DFT results

Bi5SbTe6 (P3m1) was studied in PBE+D3(BJ), where its E_f equals -0.2 eV atom⁻¹.
Within PET-OMAD-S (machine-learned potential), ScGa2N3 (P3m1) (remark: without LO-TO splitting) is found to have a highest optical phonon frequency at Γ of 682 cm-1.
Within DFT-PBE, CdBi5 intermetallic (P-62m) (at 6 GPa) (remark: doubtful) is found to have a density of states within about 0.2 eV of the Fermi energy of 0.547 states/eV per atom.
Within SevenNet-l3i5 (machine-learned potential), the barium titanium lead oxide Ba2TiPbO6 (Fm-3m) is found to have a volume of 15 A^3/atom.